Calculated properties

Rb3Er(PO4)2 [P-3m1, #164], electron carriers by r2SCAN with spin–orbit coupling → Seebeck coefficient at 600 K (doping 1e+18 per cm³) -483 μV/K, Seebeck coefficient at 600 K (doping 1e+19 per cm³) -288 μV/K, Seebeck coefficient at 600 K (doping 1e+20 per cm³) -117 μV/K
WO2F2 [Pmc21, #26], holes by r2SCAN with spin–orbit coupling → Seebeck coefficient at 600 K (doping 1e+18 per cm³) 686 μV/K, Seebeck coefficient at 600 K (doping 1e+19 per cm³) 488 μV/K, Seebeck coefficient at 600 K (doping 1e+20 per cm³) 290 μV/K, Seebeck coefficient at 600 K (doping 1e+21 per cm³) 97 μV/K
Sr2CaUO6 [P21/c], electrons by r2SCAN with spin–orbit coupling (remark: The electrons are so heavy that they may hop rather than move in bands, which the calculation assumes) → Seebeck coefficient at 600 K (doping 1e+18 per cm³) -811 μV/K, Seebeck coefficient at 600 K (doping 1e+19 per cm³) -612 μV/K, Seebeck coefficient at 600 K (doping 1e+20 per cm³) -413 μV/K, Seebeck coefficient at 600 K (doping 1e+21 per cm³) -209 μV/K
Lu2ZnO4 [C2/m, #12], electron carriers by HSE06 with spin–orbit coupling → Seebeck coefficient at 600 K (doping 1e+18 per cm³) -492 μV/K, Seebeck coefficient at 600 K (doping 1e+19 per cm³) -297 μV/K, Seebeck coefficient at 600 K (doping 1e+20 per cm³) -124 μV/K